First-principles data

RPBE//rev-vdW-DF2 predicts that the surface reaction Al(CH3)2I_ads → Al(CH3)I_ads + CH3_ads over Mo(110) (remark: no saddle was found on the path; a reactant or product has no intact minimum; further bonds break past the saddle) has a peak energy of the proposed reaction pathway with respect to the gaseous reactant of 0.12 eV. r2SCAN+rVV10//rev-vdW-DF2 gives IrF6(ads) → IrF5(ads) + F(ads) on Ir(111) at an Al precoverage of 11.6 nm⁻² (1.03 nm² cell) (remark: the same calculation in rev-vdW-DF2 missed its lab check on clean surfaces' barriers; the surface itself rearranges; the search may have missed a lower arrangement of the layer; no saddle was found on the path; further bonds break past the saddle) a peak energy of the proposed reaction pathway with respect to the gaseous reactant of -7.47 eV. optB88-vdW//rev-vdW-DF2 predicts that Si2H6_ad → 2 SiH3_ad on Co/Si-terminated CoSi2(110) (remark: the same calculation in rev-vdW-DF2 missed its lab check; it probably has a faster way to split; no saddle was found on the path; a reactant or product has no intact minimum) has a peak energy of the proposed reaction pathway with respect to the gaseous reactant of -0.35 eV. RPBE//rev-vdW-DF2 predicts that the reaction Al(C2H5)3* → Al(C2H5)2* + C2H5* on Al-terminated RuAl(100) precovered with 14.9 Al per nm² (1.07 nm² cell) (remark: the layer is metastable; no saddle, as the path falls straight to the products; the top lies below the separated reactants or products) has a peak energy of the proposed reaction pathway with respect to the gaseous reactant of -0.14 eV. rev-vdW-DF2 predicts that surface decomposition of SiH2I2* to SiHI2* + H* on the Si termination of NbSi2(10-12) (remark: this method missed its lab check; it probably has a faster way to split; no saddle, as the path falls straight to the products; further bonds break past the saddle) has a peak energy of the proposed reaction pathway with respect to the gaseous reactant of -1.35 eV. r2SCAN+rVV10//rev-vdW-DF2 predicts that the loss of one H atom from adsorbed BHF2 to the Rh(111) surface, leaving BF2* and H* (remark: the same calculation in rev-vdW-DF2 missed its lab check; no saddle, as the path falls straight to the products; the slab's lower magnetic state isn't used; a reactant or product has no intact minimum) has a peak energy of the proposed reaction pathway with respect to the gaseous reactant of -0.31 eV. r2SCAN+rVV10//rev-vdW-DF2 predicts that Si2H6* dissociation to SiH3SiH2* and H* on CH3CH(CH3)O-precovered (4.4 nm⁻²), Si-terminated C54-TiSi2(111) (1.36 nm² cell) (remark: the same calculation in rev-vdW-DF2 missed its lab check on clean surfaces' barriers; the layer has a lower arrangement that the search missed; the surface itself rearranges; counts from the reactant's rearranged layer; the top may be too high, as its layer is in a higher form than the reactant's; the search may have missed a lower arrangement of the layer; the barrier may be far too high, as the top wasn't joined to the reactant; no saddle, as the path falls straight to the products; further bonds break past the saddle) has a peak energy of the proposed reaction pathway with respect to the gaseous reactant of 0.60 eV. optB88-vdW//rev-vdW-DF2 predicts that the reaction I2* → 2 I* on Co(0001) (remark: the same calculation in rev-vdW-DF2 missed its lab check; no saddle, as the path falls straight to the products; a reactant or product has no intact minimum) has a peak energy of the proposed reaction pathway with respect to the gaseous reactant of -1.46 eV. optB88-vdW//rev-vdW-DF2 gives Al(C2H5)3(ads) → Al(C2H5)2(ads) + C2H5(ads) on NiAl(110) (Al/Ni termination, Al precoverage 12.8 nm⁻²) (0.94 nm² cell) (remark: the same calculation in rev-vdW-DF2 missed its lab check on clean surfaces' barriers; no saddle, as the path falls straight to the products; the top lies below the separated reactants or products) a peak energy of the proposed reaction pathway with respect to the gaseous reactant of -1.42 eV. rev-vdW-DF2 gives the surface reaction Al(CH3)2Br_ads → Al(CH3)Br_ads + CH3_ads over W(110) (remark: this method missed its lab check; no saddle, as the path falls straight to the products; a reactant or product has no intact minimum) a peak energy of the proposed reaction pathway with respect to the gaseous reactant of -2.57 eV. rev-vdW-DF2 predicts that the reaction SiCl3I* → SiCl3* + I* on Sc/Si-terminated ScSi(010) (axes c < a < b) (remark: this method missed its lab check; it probably has a faster way to split; no saddle, as the path falls straight to the products; a reactant or product has no intact minimum) has a peak energy of the proposed reaction pathway with respect to the gaseous reactant of -3.36 eV. r2SCAN+rVV10//rev-vdW-DF2 predicts that the reaction CuCl* → Cu* + Cl* on Al-terminated θ-CuAl2(001) precovered with 4.1 CH3 per nm² (1.46 nm² cell) (remark: the same calculation in rev-vdW-DF2 missed its lab check on clean surfaces' barriers; the surface itself rearranges; no saddle, as the path falls straight to the products) has a peak energy of the proposed reaction pathway with respect to the gaseous reactant of -3.69 eV. rev-vdW-DF2 predicts that the reaction BH2I* → BH2* + I* on Cu(111) (remark: this method missed its lab check; no saddle, as the path falls straight to the products; a reactant or product has no intact minimum) has a peak energy of the proposed reaction pathway with respect to the gaseous reactant of -1.41 eV. optB88-vdW//rev-vdW-DF2 predicts that the loss of one H atom from adsorbed SiH3OH to the Ru(10-11) surface, leaving SiH2OH* and H* (remark: the same calculation in rev-vdW-DF2 missed its lab check; it probably has a faster way to split; no saddle, as the path falls straight to the products; a reactant or product has no intact minimum; further bonds break past the saddle) has a peak energy of the proposed reaction pathway with respect to the gaseous reactant of -2.50 eV. rev-vdW-DF2 predicts that the reaction Al(CH3)3* → Al(CH3)2* + CH3* on Al/Co-terminated CoAl(110) precovered with 14.3 Al per nm² (0.91 nm² cell) (remark: this method missed its lab check on clean surfaces' barriers; no saddle, as the path falls straight to the products; DFT didn't follow the whole path; the top lies below the separated reactants or products) has a peak energy of the proposed reaction pathway with respect to the gaseous reactant of -1.38 eV. RPBE//rev-vdW-DF2 gives the reaction HCl* → Cl* + H* on Hf/N-terminated HfN(100) (remark: probably too high; no saddle, as the path falls straight to the products; a reactant or product has no intact minimum) a peak energy of the proposed reaction pathway with respect to the gaseous reactant of -0.01 eV.